Simulation summary

the reaction N2O* → N2* + O* on Ir(111) precovered with 7.8 Cl per nm² (1.03 nm² cell) was studied in RPBE//rev-vdW-DF2 (remark: the layer rearranges into a higher form than its reference, and a lower one may exist; the search may have missed a lower arrangement of the layer), where its E_TS − E_IS, with the adsorbed reactant as initial state equals 1.41 eV, its E_a of the reverse step, with the products adsorbed apart as the reference equals 1.87 eV and its transition-state energy relative to the gas-phase reactant equals 1.48 eV. Within RPBE//rev-vdW-DF2, the reaction Al(CH3)3Cl* → Al(CH3)2Cl* + CH3* on Ru(0001) (remark: a bond is so stretched that an adsorbate may be little more than its pieces) is found to have an E_TS − E_IS, with the adsorbed reactant as initial state of 0.17 eV.